Computed values

1. NiCo2Si6 (I4/mmm, #139): SevenNet-l3i5 (machine-learned potential) energy of formation -0.47 eV/atom
2. Ga2InPAs2 (P3m1, #156), Zn substituting for In, 1 in 4: r2SCAN substitution energy 0.21 eV